Hf2ZrVS8 (space group P2/m, no. 10), N substituting for S (next to 2 Hf and 1 V), 1-in-16 replacement | r2SCAN+D3(BJ) | length of lattice vector a 6.189 Å | cell length b 3.549 Å | cell parameter along the c axis 11.54 Å | mean distance between the dopant and its 3 nearest neighbours 2.041 Å | change in average atomic volume -0.831 %
HfZrS2Te2, Sc substituting for Hf in a sheet, 1-in-6 replacement | DFT-r2SCAN | length of lattice vector a 3.791 Å | cell length b 6.641 Å | vertical distance between the top and bottom atoms 3.785 Å | mean distance between the dopant and its 2 nearest neighbours 2.581 Å | relative variation of the area per atom -0.257 %